Computed values

Bi2O2Se (space group I4/mmm), (101) surface, 11.1 Å film | PBE+D3(BJ) | electron affinity (EA): 3.1 eV
monoclinic AgBi₂S₃Br (010) (space group P2₁/m, No. 11), t_film = 10.0 Å | DFT (PBEsol) | electron affinity (EA): 4.2 eV
Na₂InGa₃O₆, freestanding sheet | PW91 (remark: doubtful) | electron affinity (EA): 3.6 eV
Ga₂AlP₃, thin (010)-oriented layer, ~12 Å thick ({110} of the parent cubic lattice), outermost P replaced by Sb | revPBE | electron affinity (EA): 3.9 eV